With PBEsol ΔSCF on r²SCAN+rVV10 geometries, we obtain for a surface Ga atom (bonded to 3 N, and to Cl of the adsorbate; level with the adsorbate-free surface's top heavy atom) beside reacted AlCl3 (split into AlCl2 (on Ga and N) and Cl (on Ga)) on bare GaN(10-10) (coverage 1.01 per nm²) (remark: its lab check passed, but had no case like this; other products may be lower) a XPS chemical shift of Ga 2p3/2 from the substrate component of 0.52 eV.
With HSE06 ΔSCF on r²SCAN+rVV10 geometries, we obtain for a surface Ga atom (bonded to 5 O, and to O of the adsorbate; 1.8 Å below the adsorbate-free surface's top heavy atom) beside the adsorbed product of the step O-GaMe2* + O3 → O-GaMe(OOOMe)* (earlier: GaMe3 binds at O-H and loses Me as CH4) on OH-terminated β-Ga2O3(010) with 5.8 terminal and 5.8 bridging hydroxyls per nm² (surface concentration Γ = 0.73 nm⁻²) (remark: its lab check passed, but had no case like this; the product may have lower forms) a XPS chemical shift of Ga 2p3/2 from the substrate component of -0.15 eV.